Computed values

At the HSEsol level, manganese aluminium boride MAB phase (+3% biaxial strain in the (001) plane) shows a strain energy E_s of 33.72 meV per atom and a mean in-plane normal stress in the tension-positive convention of 12.49 GPa.

According to PET-OMat-S (machine-learned potential), MoCo (space group P4/mmm) (-2% biaxial strain in the (001) plane) has a strain energy E_s of 14.27 meV per atom and a mean in-plane normal stress in the tension-positive convention of -9.013 GPa.